crystal & system & theory & remark & result \\
\hline
amorphous GeS2 & reaction Ge-S + H2 → Ge-H + H-S of one molecule with one Ge-S bond, at the bond with the lowest transition state found & r²SCAN on r²SCAN+rVV10 geometries & barely checked against measurements; a learned potential made the glass; probably about 0.2 eV too low, to judge by coupled cluster on molecules; a higher saddle may lie on the way & transition-state energy above the molecule's lowest state beside the bond 0.63 eV \\
LaF$_{3}$ surface with (0001) orientation & ligand transfer F* + AlCl(CH3)2 → CH3* + AlFCl(CH3), which hands CH3 to a top La atom (originally bonded to 9 F; already with 2 CH3 in place of as many F), in-plane supercell area: 1.33 nm2 & ωB97M-V//r²SCAN+rVV10 & r2SCAN+rVV10 missed its lab check on barriers; a higher saddle may lie on the way & activation energy from the adsorbed state 2.09 eV; transition state energy with respect to the separated reactants 0.22 eV; backward barrier from the adsorbed product state 1.23 eV \\
clean InN(10-10) & reaction Ga(C2H5)3(g) → Ga(C2H5)2* + C2H5* (dissociative adsorption; Ga(C2H5)2 goes to the N atom and C2H5 to the In atom) at two bonded surface atoms (bare In and bare N), 1.61 nm² cell & HSE06-D3(BJ)//r²SCAN+rVV10 & r2SCAN+rVV10 missed its lab check on barriers & activation energy from the adsorbed state 0.07 eV; E$_{TS}$ relative to separated reactants -2.29 eV; activation energy of the reverse reaction 0.78 eV \\
otherwise Cl-covered Ge(001)-2×1 & reaction I* + H* → HI(g) (recombinative desorption) at the two atoms of one dimer (Ge-I and Sn-H), 2.56 nm² cell & r²SCAN+rVV10 & this method missed its lab check on barriers & activation energy 1.17 eV; backward barrier from the adsorbed products 0.14 eV; energetic span of the reaction path, desorption included (largest rise from any state to a later one) 1.84 eV \\
otherwise unpassivated GaN(10$\bar{1}$0) surface & reaction H* + H* → H2(g) (recombinative desorption) at two bonded surface atoms (Sc-H and N-H), 1.32 nm² simulation cell & HSE06-D3(BJ)//r²SCAN+rVV10 & r2SCAN+rVV10 missed its lab check on barriers & activation energy 0.98 eV; backward barrier from the adsorbed products 0.23 eV; energetic span of the reaction path, desorption included (largest rise from any state to a later one) 1.04 eV \\
clean Ni(111) & reaction CoCp(CO)2 → Co(C5H5)(CO)* + CO* (dissociative adsorption), 0.83 nm² simulation cell & RPBE//r²SCAN+rVV10 & r2SCAN+rVV10 missed its lab check on barriers & activation energy from the adsorbed state 0.01 eV; E$_{TS}$ relative to separated reactants -0.36 eV; activation energy of the reverse reaction 0.69 eV \\
hydroxylated (0001) surface of α-Al$_{2}$O$_{3}$ with a bridging OH density of 15.3 nm⁻² & reaction O-H* + (O)2Al(OiPr)* → (O)3Al* + iPrOH (later ligand exchange; following O-H* + AlMe2(OiPr) → O-AlMe(OiPr)* + CH4 and then O-H* + O-AlMe(OiPr)* → (O)2Al(OiPr)* + CH4; the grafted Al is bonded to two O and one OH of the surface), 1.37 nm² simulation cell & HSE06-D3(BJ)//r²SCAN+rVV10 & r2SCAN+rVV10 missed its lab check on barriers & activation energy 0.74 eV; backward barrier from the adsorbed products 0.31 eV; energetic span of the reaction path, desorption included (largest rise from any state to a later one) 1.81 eV \\
hydroxylated anatase TiO2(001), with 4.7 terminal OH per nm² & reaction (O)2Ti(NMe2)2* + H2O → (O)2Ti(NMe2)(OH)* + HNMe2 (co-reactant's ligand exchange; following O-H* + Ti(NMe2)4 → O-Ti(NMe2)3* + HNMe2 and then O-H* + O-Ti(NMe2)3* → (O)2Ti(NMe2)2* + HNMe2; the grafted Ti is bonded to two O of the surface), 1.28 nm² cell & ωB97M-V//r²SCAN+rVV10 & r2SCAN+rVV10 missed its lab check on barriers; other bonds change too; the starting fragment isn't quite the equation's & activation energy from the adsorbed state 0.85 eV \\
amorphous Si$_{2}$N$_{2}$O terminated with 1.7 NH$_{2}$, 3.4 OH and 3.4 NH groups per nm² & etch step (*N)(*O)2Si(OH) + H2O(g) → (*O)2Si(OH)2 + *NH (H2O breaking the Si-N back bond, with a neighbouring group of the surface as the proton's relay), Si site with initial Si-O bond lengths of 1.62, 1.63 and 1.63 Å and Si-N of 1.71 Å, cleavage of the 1.71 Å bond, 1.18 nm² surface cell & rev-vdW-DF2//r²SCAN+rVV10 & r2SCAN+rVV10 missed its lab check on barriers; a higher saddle may lie on the way; a lower path may exist; its edge-sharing tetrahedra may be unusually reactive; one patch of a glass that a learned potential made; one site of one small amorphous model; the surface is metastable, as it has a lower form & activation energy from the adsorbed state 1.19 eV; TS energy relative to isolated reactants 0.25 eV; reverse barrier height 0.50 eV \\
diamond (111) (H-terminated apart from the reacting site) & reaction H(g) + SiH2Cl* → SiH2* + HCl(g) (abstraction by a radical) at a surface C atom, H adsorbed on a neighbouring C atom, 0.88 nm² slab cell & RPBE//r²SCAN+rVV10 & r2SCAN+rVV10 missed its lab check on barriers & activation energy from the adsorbed state 0.25 eV; E$_{TS}$ relative to separated reactants 0.33 eV; backward barrier from the adsorbed products 0.63 eV; energetic span of the reaction path, desorption included (largest rise from any state to a later one) 0.33 eV \\
amorphous SiO2 with 4.1 OH per nm² & reaction O-H* + Ta(NMe2)5 → O-Ta(NMe2)4* + HNMe2 (first ligand exchange), 1.45 nm² cell & RPBE//r²SCAN+rVV10 & r2SCAN+rVV10 missed its lab check on barriers; a barrierless path may exist; a lower path may exist; one patch of a glass that a learned potential made & activation energy from the adsorbed state 0.02 eV; TS energy relative to isolated reactants 0.53 eV; backward activation energy from the adsorbed product complex 0.22 eV; overall barrier for reaction and desorption, taken as the largest uphill energy difference from any earlier to any later state 0.53 eV \\
(10$\bar{1}$0) surface of fluorinated wurtzite-type ZnO, 11.9 F atoms/nm² & ligand transfer F* + SiF3Cl → Cl* + SiF4, which hands Cl to a top Zn atom (originally bonded to 4 F and 1 O), in-plane supercell area: 1.34 nm2 & rev-vdW-DF2//r²SCAN+rVV10 & r2SCAN+rVV10 missed its lab check on barriers; a higher saddle may lie on the way; other bonds change too; the saddle covers only a later part of the step; the saddle may be that of another motion; the surface is metastable, as it has a lower form & E$_{a}$ (relative to an intermediate) 0.46 eV; transition state energy with respect to the separated reactants 0.20 eV \\
clean Pd(111) & reaction CoCp(CO)2 → Co(C5H5)(CO)* + CO* (dissociative adsorption), 1.05 nm² simulation cell & RPBE//r²SCAN+rVV10 & r2SCAN+rVV10 missed its lab check on barriers; its electronic state is in doubt & activation energy from the adsorbed state 0.32 eV; E$_{TS}$ relative to separated reactants -0.32 eV; activation energy of the reverse reaction 0.89 eV \\
Si0.5Ge0.5(100)-(2×1), with one H on each dimer atom & etch step (*Ge)GeH3 → *GeH + GeH2(g) (GeH2 leaving; once the site has reacted with 2 H2), 1.22 nm² cell & HSE06-D3(BJ)//r²SCAN+rVV10 with a ωB97M-V cluster correction & r2SCAN+rVV10 missed its lab check on barriers; a lower path may exist; one random arrangement of the alloy; the products lie above the transition state; the saddle covers only part of the step & activation energy 1.57 eV; overall reaction barrier, taken as the greatest climb from any state to a later one on the energy profile including desorption 2.03 eV \\
Si(100)-(2×1), with one H on each dimer atom & reaction Si-H* + MnCp2 → Si-Mn(C5H5)* + CpH (ligand exchange on a hydrogen-ended surface), 1.18 nm² cell & HSE06-D3(BJ)//r²SCAN+rVV10 with a ωB97M-V cluster correction & not checked against measurements; a higher saddle may lie on the way; a spin crossing wasn't calculated; its electronic state is in doubt; the path was followed in a higher electronic state; the saddle covers only a later part of the step & activation energy from the adsorbed state 1.85 eV; energetic span of the reaction path, desorption included (largest rise from any state to a later one) 1.85 eV \\
Ge(100)(2×1)-I, one I atop each dimer atom & etch step (*Ge)2(*GeI)GeI + H2O(g) + H2O(g) → (*Ge)2(*GeI)Ge(OH) + HI(g) + H2O(g) (H2O replacing I, with a second H2O as the proton's relay), in-plane supercell area: 1.28 nm2 & HSE06-D3(BJ)//r²SCAN+rVV10 with a CCSD(T) cluster correction & r2SCAN+rVV10 missed its lab check on barriers; the saddle covers only part of the step & activation energy from the adsorbed state 1.17 eV; transition state energy with respect to the separated reactants 0.65 eV; reverse activation energy from an intermediate 0.59 eV; effective barrier including desorption, defined as the largest rise from any state to a later state 1.37 eV \\
bare Al(111) & reaction GeH4 → GeH3* + H* (dissociative adsorption), 1.10 nm² cell & rev-vdW-DF2//r²SCAN+rVV10 & r2SCAN+rVV10 missed its lab check on barriers & activation energy from the adsorbed state 0.65 eV; E$_{TS}$ relative to separated reactants 0.44 eV; activation energy of the reverse reaction 0.56 eV; E$_{a}$,overall (largest energy increase from any state to a later one) 0.65 eV \\
clean Y$_{2}$O$_{3}$(111) surface of the bixbyite phase & ligand transfer O* + MoF6 → O-MoF5* + F*, which hands F to a top Y atom (originally bonded to 5 O), in-plane supercell area: 1.94 nm2 & rev-vdW-DF2//r²SCAN+rVV10 & not checked against measurements; a higher saddle may lie on the way; the barrier may be largely the molecule's release from another site & activation energy from the adsorbed state 0.67 eV; transition state energy with respect to the separated reactants -2.17 eV \\
β-Si$_{3}$N$_{4}$(0001) with NH$_{2}$ and NH coverages of 6.0 and 6.0 nm⁻² & etch step (*N)TiF3 + HCl(g) → *NH + TiClF3(g) (HCl breaking the last Ti-N back bond; once the site has reacted with 2 HF; Ti in place of the reacting Si atom; the site also has a dative bond to *NH; the site also has a dative bond to *NH2), lateral cell size: 1.50 nm² & rev-vdW-DF2//r²SCAN+rVV10 & r2SCAN+rVV10 missed its lab check on barriers; a higher saddle may lie on the way; a lower path may exist; a proton is already shared or passed in the adsorbed state; the reference surface relaxed to a lower form & activation energy from the adsorbed state 3.97 eV \\
clean (110) surface of GaAs & reaction GeH4(g) → GeH3* + H* (dissociative adsorption; GeH3 goes to the Ga atom and H to the As atom) at two bonded surface atoms (bare Ga and bare As), 1.35 nm² simulation cell & rev-vdW-DF2//r²SCAN+rVV10 & r2SCAN+rVV10 missed its lab check on barriers & activation energy from the adsorbed state 1.12 eV; E$_{TS}$ relative to separated reactants 0.83 eV; activation energy of the reverse reaction 0.80 eV; E$_{a}$,overall (largest energy increase from any state to a later one) 1.12 eV \\
Ta$_{3}$N$_{5}$ in the amorphous state & reaction Ta-N + H2S → Ta-SH + H-N of one molecule with one Ta-N bond, at the bond with the lowest-energy activated complex found & r²SCAN on r²SCAN+rVV10 geometries & barely checked against measurements; a learned potential made the glass; probably about 0.2 eV too low, to judge by coupled cluster on molecules; the search is unsure in glasses with a metal; the molecule may have easier ways to react; the attacked bond doesn't fully break & transition-state energy above the molecule's lowest state beside the bond 0.31 eV \\
clean Sc$_{2}$O$_{3}$(111) surface of the bixbyite phase & ligand transfer O* + SO2Cl2 → O-SO2Cl* + Cl*, which hands Cl to a top Sc atom (originally bonded to 5 O), in-plane supercell area: 1.67 nm2 & RPBE//r²SCAN+rVV10 & not checked against measurements; the ligand ends on another atom & activation energy from the adsorbed state 0.96 eV; transition state energy with respect to the separated reactants 1.02 eV; activation energy of the reverse reaction 2.73 eV; E$_{a}$,overall (largest rise from any state to a later one) 1.02 eV \\
hydroxylated β-Ga2O3(010), with 5.8 terminal OH and 5.8 bridging OH per nm² & reaction O-In(acac)2* + H2O → O-In(OH)(acac)* + Hacac (co-reactant's ligand exchange; following O-H* + In(acac)3 → O-In(acac)2* + Hacac; the grafted In is bonded to one O and two OH of the surface), 1.37 nm² cell & ωB97M-V//r²SCAN+rVV10 & r2SCAN+rVV10 missed its lab check on barriers; a higher saddle may lie on the way; a lower path may exist; the barrier may be largely the molecule's release from another site; the reference surface relaxed to a lower form & activation energy (largest minimum-to-saddle rise) 1.76 eV; E$_{TS}$ relative to separated reactants 0.83 eV; reverse activation energy from an intermediate 0.44 eV \\
LiF(100) & ligand transfer F* + SiHCl(CH3)2 → Cl* + SiHF(CH3)2, which hands Cl to a top Li atom (originally bonded to 5 F), 1.18 nm² cell & RPBE//r²SCAN+rVV10 & r2SCAN+rVV10 missed its lab check on barriers; the saddle covers only part of the step & activation energy from the adsorbed state 1.16 eV; transition state energy with respect to the separated reactants 1.38 eV; backward barrier from the adsorbed product state 0.31 eV \\
clean InP(001)-2×4 with heterodimers & reaction GeH4(g) → GeH3* + H* (dissociative adsorption; GeH3 goes to the In atom and H to the P atom) at the two atoms of one dimer (bare In and bare P), computational cell spanning 2.77 nm^2 & HSE06-D3(BJ)//r²SCAN+rVV10 & r2SCAN+rVV10 missed its lab check on barriers & activation energy from the adsorbed state 1.06 eV; TS energy relative to isolated reactants 0.64 eV; activation barrier for the reverse reaction 1.62 eV; overall ΔE‡ (greatest rise from any state to any that follows it) 1.06 eV \\
β-ZrF$_{4}$ ($\bar{1}$11) facet & ligand transfer F* + SiBr4 → Br* + SiFBr3, which hands Br to a top Zr atom (originally bonded to 6 F), in-plane supercell area: 1.80 nm2 & HSE06-D3(BJ)//r²SCAN+rVV10 & r2SCAN+rVV10 missed its lab check on barriers & activation energy from the adsorbed state 1.01 eV; transition state energy with respect to the separated reactants 0.36 eV; backward barrier from the adsorbed product state 1.25 eV; effective barrier including desorption, defined as the largest rise from any state to a later state 1.01 eV \\
InGaZnO$_{4}$ in the amorphous state & reaction Ga-O + CH3OH → Ga-OCH3 + H-O of one molecule with one Ga-O bond, one scissile bond of 1.84 Å selected for a low-lying transition state, with 4 O around the target Ga and 3 Ga around the leaving O, whose other bonds are at 114° and 152° to it & r²SCAN+rVV10 & barely checked against measurements; a learned potential made the glass; other bonds change too; probably about 0.2 eV too low, to judge by coupled cluster on molecules; the search is unsure in glasses with a metal; includes the molecule's move from another atom, where it may react more easily; the attacked bond doesn't fully break; a higher saddle may lie on the way & transition-state energy above the molecule's lowest state beside the bond 0.47 eV \\
otherwise H-terminated Ge(001)-(2×1) & reaction B2H6(g) → BH3* + BH3(g) (dissociative adsorption; one BH3 stays on the B atom) at the two atoms of one dimer (bare Ge and bare B), 2.56 nm² simulation cell & HSE06-D3(BJ)//r²SCAN+rVV10 & r2SCAN+rVV10 missed its lab check on barriers; a higher saddle may lie on the way; no saddle was found & E$_{act}$, measured from the start of the reaction coordinate 0.66 eV \\
clean InAs(111)B-2×2 & reaction HCl(g) → Cl* + H* (dissociative adsorption) at two atoms of one trimer (bare As and bare As), 1.92 nm² cell & ωB97M-V//r²SCAN+rVV10 & r2SCAN+rVV10 missed its lab check on barriers; a lower path may exist & activation energy from the adsorbed state 1.49 eV; E$_{TS}$ relative to separated reactants 1.23 eV; activation energy of the reverse reaction 0.10 eV \\
otherwise pristine AlN(10$\bar{1}$0) surface & reaction Cl* + H* → HCl(g) (recombinative desorption) at two top atoms that face each other across a trough (Al-Cl and N-H), computational cell spanning 1.23 nm^2 & HSE06-D3(BJ)//r²SCAN+rVV10 & r2SCAN+rVV10 missed its lab check on barriers; no saddle was found & activation energy 3.34 eV \\
hydroxylated m-ZrO$_{2}$(001) (7.5 bridging OH nm⁻²) & reaction O-Zr(C5H5)(NMe2)2* + H2O → O-Zr(C5H5)(NMe2)(OH)* + HNMe2 (co-reactant's ligand exchange; following O-H* + ZrCp(NMe2)3 → O-Zr(C5H5)(NMe2)2* + HNMe2; the grafted Zr is bonded to two O and one OH of the surface), computational cell spanning 1.07 nm^2 & HSE06-D3(BJ)//r²SCAN+rVV10 & r2SCAN+rVV10 missed its lab check on barriers; a higher saddle may lie on the way; the barrier may be largely the molecule's release from another site & activation energy from the adsorbed state 0.82 eV; TS energy relative to isolated reactants -0.02 eV; backward activation energy from the adsorbed product complex 1.20 eV \\
clean Co(0001) & etch step CH3Cl(g) → CH3 (on 3 Co) + Cl (on 3 Co) (CH3Cl breaking its C-Cl bond), in-plane supercell area: 0.84 nm2 & r²SCAN+rVV10 & not checked against measurements; a higher saddle may lie on the way; the saddle covers only a later part of the step; the saddle may be that of another motion & transition-state energy relative to the initial state of the path 0.29 eV; transition state energy with respect to the separated reactants -2.24 eV \\